compound  case  functional  remark  result
O interstitial in amorphous Ga-Zn-O (Ga:Zn = 1:2)  where the defect of charge 0 is a peroxide species, first O coordinated to Ga at 1.89 Å and Zn at 1.98 Å, second to Zn at 1.96 and 1.98 Å  DD-PBE0  a learned potential made the glass; not checked against measurements, and a related check on crystals missed; a single hole may be bound too weakly; one site in one model; includes a lasting rearrangement of the glass; a lower form of another sort isn't counted  (1-/2-) charge transition level below the CBM 2.38 eV; (1-/2-) charge transition level above the VBM 1.76 eV
anion-doped polar o-HfO2 with 3.12% of the anion sites occupied by N and 1.56% of the O sites vacant as charge compensation  in-plane lattice fixed to that of the (001)-oriented polar phase under -2% biaxial strain, own lowest-energy orientation, Hf32O61N2 supercell  r2SCAN+rVV10  -  effective coordination number of Hf 6.7; mean Hf bond length 2.128 Å; effective coordination number of O 3.4; mean O bond length 2.127 Å; effective coordination number of N 3.8; mean N bond length 2.119 Å
BMe3 adsorbed on Si(111), with one H on each top Si atom  undissociated, 0.87 molecules/nm²  ωB97M-V//r2SCAN+rVV10  not checked against measurements  E_slab+ads − E_slab − E_ads,free -0.31 eV
the reaction AlI3* → AlI2* + I* on Al/Ni-terminated NiAl(110) precovered with 2.4 dmap per nm²  1.64 nm² cell, dmap: 1-dimethylamino-2-propoxide  RPBE//rev-vdW-DF2  the layer has a lower arrangement that the search missed; the saddle has no imaginary mode on a rigid slab; any barrier to entering the layer is left out  ETS relative to the gas-phase reactant 0.50 eV
initially bare monoclinic ZrO2(-111), then modified (O replaced by 2 F: 10.5 per nm²)  recoil ejection of ZrF from the surface, kick along the outward normal to the group ZrF as a whole with ligands that it shared with its neighbours, which has 3 Zr-O, 4 Zr-F and 1 F-Zr bonds to the surface and whose Zr lies 4.33 Å below the highest atom, 1.33 nm² cell at 0 K, one trajectory after a recoil of 19.78 eV  r2SCAN molecular dynamics  may be off, as the trajectory didn't conserve energy well  ΔPE at 84.69 fs 9.31 eV; ΔPE at 101.42 fs 10.85 eV; ΔPE at 123.56 fs 12.03 eV; ΔPE at 160.08 fs 12.26 eV; ΔPE at 193.18 fs 12.66 eV; ΔPE at 231.7 fs 12.90 eV
diamond(111), with one H on each top C atom  etch step (*C)3CH + Cl(g) → (*C)3C• + HCl(g) (Cl• taking H), 0.88 nm² cell  r2SCAN+rVV10  without the halogen atom's spin-orbit coupling  zero-point vibrational energy correction to the overall reaction energy, separated reactants to separated products -0.16 eV
Ir(111)-(2×2) with 0.25 ML of O in fcc sites  Cl atom (bonded to Sn; one of 2 alike) of intact adsorbed SnCl4, adsorbed at an areal density of 0.98/nm²  RPBE ΔSCF on r2SCAN+rVV10 geometries  its lab check passed, but had no case like this; at best metastable, as a reacted form is lower  binding energy of the Cl 2p3/2 photoemission line (zero at the Fermi level, calibrated using one measured line) 197.81 eV
surface reaction MoH2_ads + H_ads → MoH_ads + H2_ads on Si-terminated Mo5Si3(110)  -  rev-vdW-DF2  this method missed its lab check; a much lower path may exist  activation barrier with respect to the separately adsorbed reactants 2.02 eV
amorphous phase of In-Ga-Zn-O with 3:1:2 cation stoichiometry  In atom (with a share of the trapped electrons; neighbours O at 2.13, 2.14, 2.19 and 2.24 Å; nearest metal In at 2.78 Å; 2.05 Å from the defect) at an O vacancy (charge 0; the missing O was bonded to 3 In and 1 Ga; nearest metals In at 1.9 Å, In at 2.1 Å, In at 2.3 Å, Ga at 2.9 Å and Zn at 3.3 Å)  LAK ΔSCF on r2SCAN geometries  not checked against measurements; a learned potential made the glass  In 3d core-level shift (CLS) from the mean In binding energy in the pristine film -0.26 eV
Si-terminated fluorite CoSi2(111) / 7 atomic planes of N-terminated rock-salt TaN(111) / Si-terminated fluorite CoSi2(111) junction  bottom/middle/top, surface cell ratio 9:13:9, ε_max = 0.4%, in-plane rotation of close-packed rows between adjacent crystals 14° (lower interface), 14° (upper interface), leads co-oriented  r2SCAN + Landauer transport  this method missed its lab check on sharp joins of pure metals; an idealized interface; a form of nearly equal energy has another resistance; sensitive to the Fermi level; a layer is distorted or partly rebuilt; tunneling, so only an order of magnitude  specific resistance 205 fΩ m²; average reflection probability R 99.4 %; conductance per area from the Landauer formula 0.004857 ×10¹⁵ S/m²
diffusion of the interstitial C along the coincidence interface of tetragonal WSi2(110) with Ta-terminated WC-type TaN(0001)  near-coincidence 4:9 cell, rotated through 0.2°, TaN layer under 3.1% and 2.3% in-plane strain  r²SCAN  this method missed its lab check; an idealized interface  segregation energy of the defect from the WSi2 lattice interior (negative = trapped at the boundary) -4.47 eV
monoclinic gallium sesquioxide  Va_O–Be_Ga center, lowest-energy configuration for each charge state  HSE06  its two charges lie on unlike sites or axes; not checked against measurements  Fermi level above EV at which the stable charge state changes between +1 and -1, for a hydrostatic volume change of -1.5% 3.584 eV; Fermi level above EV at which the stable charge state changes between +1 and -1, for a hydrostatic volume change of +1.5% 3.543 eV; Fermi level above EV at which the stable charge state changes between +1 and -1, with -2% biaxial strain in the (001) plane 3.651 eV; Fermi level above EV at which the stable charge state changes between +1 and -1, with +2% biaxial strain in the (001) plane 3.387 eV; defect level E(+1/-1) − Ev, uniaxially stressed along [100] to -1% strain 3.638 eV; defect level E(+1/-1) − Ev, uniaxially stressed along [100] to +1% strain 3.490 eV
GaN(10-10) with each surface Ga terminated by one F and each surface N by one H  etch step *GaF + *NH + HCl(g) → *GaF-Cl + *NH-H (HCl splitting its H-Cl bond over GaF and NH), supercell cross-section 0.99 nm²  r2SCAN+rVV10  not checked against measurements  binding energy of the reactant to the surface (negative if bound) -0.50 eV; energy change on forming the product from the separated reactants 0.87 eV
zincite (zinc monoxide)  Va_Zn–Cu_Zn center, net spin moment: 2 μB for charge -1, 1 μB for charge -2, metastable defect configuration for charge -1  HSE06  such values missed their lab check  Franck–Condon relaxation energy in charge state -1 after a vertical transition from charge state -2 0.56 eV; Huang–Rhys S of the final charge state -1 after a vertical transition at the geometry of charge state -2 16; effective phonon energy ħΩ in charge state -1, along the -1/-2 configuration coordinate 26 meV; Franck–Condon relaxation energy in charge state -2 after a vertical transition from charge state -1 0.71 eV; Huang–Rhys S of the final charge state -2 after a vertical transition at the geometry of charge state -1 21; effective phonon energy ħΩ in charge state -2, along the -1/-2 configuration coordinate 28 meV
fragmentation of the cyclic adsorbate C(CH2CH3)(SiH3)CHCHCHCH into ethyl-Cp and SiH3 adspecies on the cobalt/silicon-terminated (110) facet of CoSi2  -  harmonic transition-state theory on rev-vdW-DF2  this method missed its lab check on barriers; a lower path, on which other bonds change too, may exist; it probably has a faster way to split  log10(kf/s⁻¹) at 200 °C -7.9; log10(kf/s⁻¹) at 300 °C -4.2; log10(kf/s⁻¹) at 400 °C -1.5; base-10 logarithm of the per-site reverse rate constant in s⁻¹ at 300 °C and unit coverages -10.4; log10 of the probability of reaction per surface impingement from the gas at 300 °C -9.5
2-atom Ta cluster on bare β-Si3N4(0001)  without surface reaction  HSE06+D3(BJ)//r2SCAN+rVV10  the same calculation in r2SCAN+rVV10 missed its lab check; an atom lies within the surface; the surface is metastable, as it has a lower form; the flat form isn't level  energy difference between heaped or upright and flat-lying structures (former minus latter) 0.25 eV
rhombohedral barium metatitanate  point defect Bi_Ba  DD-RSH-CAM  -  FWHM at 300 K of the luminescence from hole capture by a centre of charge 0 0.73 eV
a free-standing (101) film of 6 cation layers cut from anatase (I41/amd) TiO2  2×1 cell, bare, doped with 1 Zn for Ti and 1 O vacancy per 39 Å² cell, dopants in the second cation layer  r2SCAN+rVV10  not checked against measurements; the k-mesh can miss a band edge  vacuum level on the side nearer the dopants minus the valence band edge energy 7.12 eV; ionisation energy of the far face 7.45 eV; E_vac − E_CBM at the surface near the dopants 4.68 eV; EA (far face) 5.01 eV; theoretical band gap (counting any surface states) 2.44 eV
α-cristobalite SiO2(101) with 4.9 single silanols per nm²  reaction O-Sn(tBu)(NMe2)2* + NH3 → O-Sn(tBu)(NH2)(NMe2)* + HNMe2 (co-reactant's ligand exchange; following O-H* + Sn(tBu)(NMe2)3 → O-Sn(tBu)(NMe2)2* + HNMe2; the grafted Sn is bonded to one O of the surface), 1.63 nm² cell  HSE06-D3(BJ)//r2SCAN+rVV10 with a CCSD(T) cluster correction  r2SCAN+rVV10 missed its lab check on barriers; a lower path may exist  Ea (from the adsorbed state) 1.06 eV; E(TS) − E(separated reactants) 0.39 eV; transition-state energy relative to the adsorbed products 0.79 eV
amorphous ternary oxide containing gallium and zinc in a mole ratio of 1 to 1  O atom (bonded to 2 Ga and 1 Zn at 1.88 to 1.92 Å), quenched, defect-free, sample ID 6  HSE06 on r2SCAN geometries  such values missed their lab check; a learned potential made the glass  ¹⁷O quadrupolar coupling constant C_Q 3.81 MHz
heavily tin-doped GaN (P63mc, 6.25% of the nitrogen replaced, 2.7×10²¹ dopant atoms/cm³)  without spin-orbit coupling, periodic arrangement of neutral dopant atoms, undoped bulk r2SCAN cell dimensions  LAK on r2SCAN geometries  not checked against measurements  dopant-induced shift ΔE of the lowest-lying sublevel of the majority-spin valence-band edge -0.642 eV; weight of the valence band maximum (VBM) state in its lowest split level, majority spin 8 %; doping-induced shift of the second-lowest level of the split valence band edge (majority spin) -0.138 eV; spectral weight of the second-lowest-energy component of the split valence band maximum in the majority-spin channel 63 %; dopant-induced energy shift of the third-lowest component of the split VBM, majority-spin channel 2.789 eV; spectral weight of the third-lowest level into which the valence band edge splits, majority spin 14 %
the aqueous cleavage of the Ge-H bond of Ge(GeH3)3-H (a cluster model of germanium) by water (helped by NH3)  3 further explicit waters, etchant at 1 mol/L, direct path with no adduct  ωB97M-V/SMD//B3LYP-D4  this method missed its lab check; ωB97M-V's barriers for Ge and SiGe are far above those from measured etch rates  contribution of the gas-phase electronic energy to Δ‡G at T = 25 °C 158.1 kJ/mol; continuum solvation contribution to the Gibbs energy of activation at 25 °C -53.4 kJ/mol; ΔZPE‡ at 25 °C -8.4 kJ/mol; thermal enthalpy correction to ΔG‡ (excluding ZPE) at 25 °C 1.2 kJ/mol; entropic component of the activation free energy (−TΔS, 25 °C) 52.7 kJ/mol
gaseous GaCl3(CO)  name: carbonyltrichlorogallium  binary-encounter-Bethe (BEB) theory on G0W0 levels//ωB97X-D3(BJ)  not checked against measurements  electron-impact ionisation rate coefficient for Maxwellian electrons at kT = 2 eV 2.3e-16 m³/s; electron-impact ionisation rate coefficient for Maxwellian electrons at kT = 3 eV 2.4e-15 m³/s; electron-impact ionisation rate coefficient for Maxwellian electrons at kT = 5 eV 1.8e-14 m³/s; electron-impact ionisation rate coefficient for Maxwellian electrons at kT = 10 eV 1e-13 m³/s
cubic diindium trioxide  point defect N_i, spin-polarized, total moment 1 μB at charge state +2 and 2 μB at charge state +1  HISS  one vibration describes it poorly; from an extrapolated curve; such values missed their lab check  Huang–Rhys S of the final charge state +1 after a vertical transition at the geometry of charge state +2 66